Calculated properties

Within DFT (r2SCAN), an O atom (bonded to 1 In, 1 Ga and 2 Zn at 1.88 to 2.44 Å) in InGaZnO4 in the amorphous state (defect-free, quenched sample 7) (remark: such values missed their lab check; a learned potential made the glass; the sign means little, as η is near 1) is found to have a ¹⁷O C_Q of -2.13 MHz and a quadrupole asymmetry parameter η of 0.97.